Relaxed structures from a DFT study of S on O's site next to a vacancy of Hf in HfO2 (P21/c)

They can include metastable forms and reference structures, such as a clean host or a free molecule. Learned potentials proposed many of the starting structures, and made any amorphous part.

A periodic cell (Hf47O95S, charge -4), relaxed in HSE06:
143
Lattice="-4.2463 10.3485 -5.2284 4.2463 10.3485 5.2284 11.134 -5.1742 -5.2284" pbc="T T T"
Hf 7.728 7.519 -8.916
O 5.983 6.59 -8.212
O 6.585 3.817 -7.896
O 6.677 9.161 -7.766
O 8.532 1.671 -7.072
O 3.383 6.893 -7.036
Hf 5.158 2.873 -6.756
Hf -0.009 7.982 -6.763
Hf 5.224 7.881 -6.743
S 8.181 6.812 -6.538
Hf 7.334 0.208 -6.333
Hf 2.217 5.402 -6.305
Hf 2.244 10.535 -6.302
Hf 7.348 10.573 -6.325
O 9.159 9.635 -6.076
O 9.052 -0.904 -6.022
O 3.892 4.314 -6.028
O 3.947 9.438 -6.018
O -1.178 9.486 -6.035
O 9.155 4.164 -5.922
O 10.925 -3.856 -5.416
O 5.768 1.269 -5.369
O 0.612 6.515 -5.356
O 10.891 1.319 -5.336
O 10.943 6.511 -5.301
O 0.652 11.673 -5.335
O 5.767 11.683 -5.344
O 10.902 11.72 -5.321
O 5.496 6.649 -5.148
O 1.118 9.006 -5.109
O 6.303 9.077 -5.139
O 6.089 3.701 -5.046
O 8.064 0.86 -4.442
O 2.885 6.001 -4.395
O -2.171 11.229 -4.422
O 2.954 11.193 -4.407
O 8.08 11.234 -4.404
Hf 4.738 4.981 -4.176
Hf 9.598 4.955 -4.184
Hf 4.693 10.1 -4.164
Hf 9.781 -0.218 -4.128
Hf -0.462 10.135 -4.126
Hf 9.796 10.143 -4.13
Hf 9.802 15.312 -4.132
O 7.902 5.817 -3.8
Hf 6.875 2.366 -3.72
Hf 12.016 2.405 -3.704
Hf 1.777 7.53 -3.693
Hf 6.89 7.491 -3.749
Hf 12.015 7.523 -3.688
Hf 1.77 12.708 -3.698
Hf 6.895 12.733 -3.69
Hf 11.992 12.774 -3.676
O 8.647 8.591 -3.466
O 8.556 -1.647 -3.391
O 8.644 3.32 -3.409
O 3.478 3.483 -3.383
O -1.623 8.625 -3.428
O 3.49 8.619 -3.405
O -1.632 13.771 -3.378
O 3.502 13.775 -3.446
O 8.504 13.896 -3.397
O 5.318 1.251 -2.734
O 10.456 1.272 -2.722
O 0.235 6.393 -2.738
O 10.462 6.457 -2.701
O 0.191 11.612 -2.708
O 5.32 11.603 -2.735
O 10.44 11.573 -2.721
O 5.314 16.787 -2.733
O 5.299 6.416 -2.643
O 5.789 -1.248 -2.497
O 0.684 3.906 -2.486
O 5.813 3.911 -2.466
O 10.906 3.929 -2.512
O 0.682 9.102 -2.512
O 5.806 9.102 -2.532
O 10.945 9.086 -2.505
O 0.715 14.293 -2.511
O 5.77 14.28 -2.495
O 2.534 1.713 -1.817
O 7.624 1.703 -1.772
O 12.753 1.775 -1.793
O 2.51 6.901 -1.777
O 12.793 6.86 -1.829
O 2.507 12.069 -1.81
O 7.634 12.094 -1.808
O 2.506 17.259 -1.813
O 7.52 7.082 -1.621
Hf -0.887 2.799 -1.533
Hf 4.249 2.815 -1.529
Hf 9.354 2.791 -1.532
Hf -0.9 7.992 -1.505
Hf 4.259 7.966 -1.531
Hf 9.335 7.961 -1.532
Hf 4.224 13.144 -1.534
Hf -0.873 13.181 -1.478
Hf 1.341 0.218 -1.105
Hf 1.329 5.389 -1.071
Hf 6.475 5.418 -1.104
Hf 11.558 5.39 -1.103
Hf 1.321 10.538 -1.056
Hf 6.48 10.578 -1.116
Hf 1.33 15.762 -1.071
O 3.038 4.288 -0.768
O 8.191 4.334 -0.831
O 13.293 4.305 -0.809
O 3.091 9.502 -0.82
O 8.22 9.551 -0.845
O 3.049 14.659 -0.824
O 4.869 6.502 -0.073
O 9.968 6.489 -0.122
O 4.907 11.682 -0.135
O 0.266 19.39 0.048
O 0.227 3.833 0.116
O 5.356 3.839 0.121
O 10.475 3.841 0.108
O 0.394 8.994 0.103
O 5.393 9.011 0.092
O 10.479 8.981 0.107
O 0.255 14.201 0.125
O 5.341 14.184 0.117
O 2.063 6.034 0.832
O 7.171 5.994 0.848
O 12.276 6.051 0.764
O 2.124 11.24 0.801
O 7.201 11.218 0.8
O 2.079 16.393 0.79
Hf 3.783 4.94 1.113
Hf 8.919 4.964 1.084
Hf 3.818 10.138 1.063
Hf 8.933 10.142 1.064
Hf 3.782 15.313 1.084
Hf 6.017 7.538 1.517
Hf 11.17 7.547 1.54
Hf 6.046 12.739 1.527
O 2.641 8.638 1.802
O 7.743 8.621 1.78
O 2.613 13.812 1.812
O 4.436 6.437 2.52
O 4.474 11.606 2.468
O 4.95 9.1 2.696
Hf 3.355 7.998 3.698

A periodic cell (Hf47O95S, charge -4), relaxed in DD-r2SCAN (22% exact exchange):
143
Lattice="-4.2408 10.328 -5.2028 4.2408 10.328 5.2028 11.0645 -5.164 -5.2028" pbc="T T T"
Hf 7.66 7.504 -8.867
O 5.926 6.572 -8.159
O 6.537 3.815 -7.853
O 6.625 9.141 -7.73
O 8.458 1.683 -7.02
O 3.33 6.898 -6.985
Hf 5.116 2.865 -6.721
Hf 5.171 7.867 -6.707
Hf -0.029 7.962 -6.728
S 8.111 6.812 -6.47
Hf 7.276 0.204 -6.3
Hf 2.185 5.388 -6.272
Hf 2.209 10.513 -6.271
Hf 7.293 10.547 -6.293
O 9.109 9.63 -6.059
O 9.003 -0.884 -6.008
O 3.867 4.322 -6.014
O 3.916 9.437 -6.003
O -1.179 9.484 -6.02
O 9.095 4.174 -5.903
O 10.849 -3.849 -5.381
O 5.718 1.271 -5.335
O 10.814 1.317 -5.302
O 0.587 6.504 -5.322
O 10.869 6.496 -5.268
O 0.624 11.652 -5.303
O 5.716 11.661 -5.31
O 10.825 11.697 -5.288
O 5.444 6.641 -5.119
O 1.101 8.986 -5.087
O 6.254 9.059 -5.115
O 6.054 3.697 -5.027
O 7.998 0.84 -4.403
O 2.848 5.973 -4.357
O -2.185 11.192 -4.385
O 2.91 11.154 -4.369
O 8.012 11.188 -4.363
Hf 4.707 4.973 -4.156
Hf 9.521 4.955 -4.161
Hf 9.722 -0.215 -4.106
Hf -0.471 10.118 -4.104
Hf 4.656 10.084 -4.14
Hf 9.736 10.125 -4.108
Hf 9.744 15.284 -4.109
Hf 6.83 2.366 -3.701
Hf 11.942 2.403 -3.683
O 7.813 5.773 -3.724
Hf 1.755 7.517 -3.673
Hf 6.843 7.479 -3.732
Hf 11.942 7.509 -3.669
Hf 1.748 12.687 -3.68
Hf 6.848 12.709 -3.671
Hf 11.923 12.751 -3.657
O 8.605 8.552 -3.462
O 8.513 -1.661 -3.39
O 8.608 3.293 -3.408
O 3.461 3.46 -3.381
O -1.613 8.592 -3.424
O 3.471 8.587 -3.399
O -1.628 13.726 -3.367
O 3.487 13.728 -3.444
O 8.469 13.843 -3.4
O 5.278 1.247 -2.714
O 10.392 1.264 -2.701
O 0.216 6.38 -2.716
O 10.391 6.442 -2.684
O 0.175 11.587 -2.688
O 5.278 11.576 -2.714
O 10.374 11.551 -2.702
O 5.272 16.749 -2.713
O 5.257 6.402 -2.627
O 5.757 -1.245 -2.489
O 0.677 3.9 -2.477
O 5.779 3.902 -2.459
O 10.848 3.925 -2.503
O 0.675 9.085 -2.501
O 5.776 9.082 -2.525
O 10.887 9.071 -2.497
O 0.708 14.265 -2.502
O 5.741 14.252 -2.486
O 2.502 1.725 -1.793
O 12.67 1.791 -1.763
O 2.479 6.902 -1.751
O 12.708 6.866 -1.801
O 2.475 12.064 -1.782
O 7.576 12.088 -1.781
O 2.476 17.241 -1.79
O 7.568 1.72 -1.745
O 7.461 7.095 -1.587
Hf -0.887 2.789 -1.524
Hf 4.223 2.807 -1.519
Hf 9.306 2.781 -1.522
Hf 4.234 7.945 -1.521
Hf 9.282 7.942 -1.52
Hf -0.902 7.976 -1.493
Hf -0.869 13.149 -1.467
Hf 4.2 13.114 -1.523
Hf 1.329 0.214 -1.1
Hf 1.315 5.375 -1.064
Hf 6.446 5.404 -1.109
Hf 11.496 5.375 -1.097
Hf 6.443 10.552 -1.111
Hf 1.318 15.727 -1.066
Hf 1.31 10.513 -1.049
O 8.193 9.554 -0.858
O 3.028 4.293 -0.775
O 8.163 4.342 -0.841
O 13.24 4.316 -0.822
O 3.083 9.498 -0.829
O 3.044 14.648 -0.835
O 4.839 6.488 -0.07
O 9.914 6.479 -0.114
O 4.876 11.66 -0.127
O 0.27 19.347 0.046
O 0.231 3.819 0.115
O 5.337 3.83 0.115
O 10.43 3.831 0.106
O 0.389 8.972 0.101
O 5.371 8.991 0.088
O 10.433 8.962 0.103
O 0.259 14.169 0.121
O 5.319 14.154 0.113
O 2.041 6.005 0.847
O 12.207 6.02 0.779
O 2.103 11.198 0.816
O 7.154 11.175 0.813
O 2.057 16.343 0.802
O 7.125 5.962 0.857
Hf 3.767 4.932 1.108
Hf 8.879 4.955 1.082
Hf 3.803 10.119 1.061
Hf 8.893 10.125 1.061
Hf 3.767 15.285 1.082
Hf 5.992 7.522 1.505
Hf 11.115 7.533 1.532
Hf 6.018 12.715 1.519
O 2.644 8.6 1.779
O 7.723 8.584 1.754
O 2.616 13.766 1.788
O 4.416 6.421 2.512
O 4.451 11.581 2.464
O 4.938 9.083 2.679
Hf 3.349 7.978 3.681

A periodic cell (Hf47O95S, charge -4), relaxed in r2SCAN:
143
Lattice="-4.2421 10.3633 -5.2226 4.2421 10.3633 5.2226 11.0983 -5.1817 -5.2226" pbc="T T T"
Hf 7.692 7.524 -8.902
O 5.948 6.591 -8.19
O 6.571 3.831 -7.877
O 6.656 9.175 -7.757
O 8.488 1.692 -7.043
O 3.351 6.921 -7.01
Hf -0.016 7.994 -6.751
Hf 5.14 2.878 -6.745
Hf 5.2 7.895 -6.731
S 8.142 6.833 -6.507
Hf 7.302 0.211 -6.326
Hf 2.2 5.411 -6.298
Hf 2.224 10.552 -6.296
Hf 7.316 10.589 -6.319
O 9.133 9.66 -6.082
O 9.032 -0.885 -6.034
O 3.886 4.337 -6.039
O -1.174 9.515 -6.044
O 3.934 9.468 -6.029
O 9.123 4.193 -5.927
O 10.878 -3.862 -5.403
O 5.735 1.277 -5.358
O 10.843 1.323 -5.325
O 0.594 6.527 -5.344
O 10.899 6.518 -5.29
O 0.631 11.692 -5.325
O 5.733 11.701 -5.333
O 10.855 11.738 -5.31
O 5.465 6.659 -5.143
O 1.116 9.016 -5.104
O 6.282 9.088 -5.133
O 6.085 3.713 -5.046
O 8.024 0.842 -4.417
O 2.865 5.994 -4.373
O -2.181 11.23 -4.4
O 2.926 11.191 -4.383
O 8.039 11.228 -4.379
Hf 4.727 4.986 -4.169
Hf 9.557 4.965 -4.172
Hf 4.675 10.113 -4.154
Hf 9.752 -0.22 -4.121
Hf -0.463 10.148 -4.118
Hf 9.765 10.155 -4.122
Hf 9.775 15.333 -4.123
O 7.848 5.801 -3.761
Hf 6.848 2.368 -3.716
Hf 11.974 2.406 -3.7
Hf 1.763 7.537 -3.689
Hf 6.863 7.502 -3.746
Hf 11.974 7.531 -3.685
Hf 1.756 12.726 -3.695
Hf 6.868 12.747 -3.686
Hf 11.953 12.791 -3.672
O 8.627 8.584 -3.475
O 3.498 13.776 -3.458
O 8.538 -1.669 -3.407
O 8.628 3.306 -3.422
O 3.473 3.471 -3.397
O -1.615 8.624 -3.437
O 3.484 8.614 -3.415
O -1.628 13.774 -3.384
O 8.493 13.891 -3.415
O 5.29 1.25 -2.726
O 10.415 1.27 -2.714
O 0.218 6.401 -2.729
O 10.418 6.464 -2.696
O 0.176 11.626 -2.7
O 5.291 11.615 -2.727
O 10.397 11.591 -2.714
O 5.285 16.806 -2.725
O 5.271 6.424 -2.638
O 5.777 -1.248 -2.496
O 0.686 3.913 -2.484
O 5.8 3.917 -2.467
O 10.879 3.94 -2.512
O 0.684 9.117 -2.509
O 5.798 9.113 -2.531
O 10.921 9.103 -2.504
O 0.718 14.315 -2.51
O 5.762 14.302 -2.493
O 2.512 1.732 -1.797
O 12.704 1.796 -1.768
O 2.489 6.925 -1.756
O 12.742 6.891 -1.805
O 2.486 12.105 -1.787
O 7.599 12.13 -1.786
O 2.486 17.299 -1.793
O 7.589 1.726 -1.749
O 7.489 7.108 -1.598
Hf -0.885 2.804 -1.527
Hf 4.236 2.821 -1.523
Hf 9.33 2.796 -1.526
Hf -0.899 8.009 -1.497
Hf 4.247 7.978 -1.524
Hf 9.31 7.974 -1.524
Hf -0.871 13.196 -1.472
Hf 4.213 13.164 -1.527
Hf 1.332 0.219 -1.106
Hf 1.318 5.399 -1.069
Hf 6.458 5.426 -1.108
Hf 11.523 5.398 -1.103
Hf 1.312 10.554 -1.056
Hf 6.458 10.594 -1.116
Hf 1.32 15.785 -1.071
O 8.207 9.583 -0.861
O 3.036 4.309 -0.78
O 13.269 4.332 -0.827
O 8.179 4.356 -0.845
O 3.09 9.531 -0.834
O 3.05 14.698 -0.84
O 4.846 6.511 -0.071
O 9.933 6.502 -0.116
O 4.883 11.7 -0.129
O 0.234 3.833 0.118
O 5.352 3.842 0.119
O 10.457 3.843 0.107
O 0.396 9.001 0.102
O 5.386 9.02 0.091
O 10.459 8.993 0.105
O 0.261 14.216 0.123
O 5.335 14.202 0.116
O 0.274 19.414 0.05
O 12.233 6.038 0.785
O 2.107 11.236 0.823
O 7.171 11.214 0.818
O 2.061 16.398 0.809
O 2.046 6.025 0.852
O 7.143 5.985 0.863
Hf 3.775 4.944 1.116
Hf 8.9 4.968 1.088
Hf 3.812 10.149 1.067
Hf 8.912 10.154 1.068
Hf 3.775 15.332 1.088
Hf 6 7.544 1.512
Hf 11.136 7.554 1.536
Hf 6.027 12.754 1.524
O 2.646 8.629 1.784
O 7.735 8.614 1.761
O 2.618 13.812 1.793
O 4.417 6.443 2.52
O 4.454 11.62 2.472
O 4.949 9.114 2.693
Hf 3.352 8.01 3.698
